{"compound": "gaseous SeO2", "system": "name: selenium dioxide", "method": "ωB97M-V without VV10//ωB97X-D3(BJ)", "net dipole moment [D]": 2.99}